| formula | system | method | remark | clamped-ion permittivity ε_∞,a | high-frequency relative permittivity ε_∞ in the b direction | high-frequency dielectric constant along c |
|---|---|---|---|---|---|---|
| rutile TiO2 with 2 Sc for Ti and 1 O vacancy in 16 formula units | lowest arrangement found, stress-free, space group P1, the ideal rutile cell's axes a ≤ b | DFT-LDA | the same calculation in PBEsol on the r2SCAN+rVV10 structure missed its lab check; the rutile cell can't hold a distortion that may lower it | 6.56 | 6.55 | 7.62 |
| TiO₂ in its rutile form | (101) film at -1% biaxial strain, space group P21/c, the ideal rutile cell's axes | PBEsol on r²SCAN+rVV10 geometries | this method missed its lab check | 7.49 | 7.45 | 8.79 |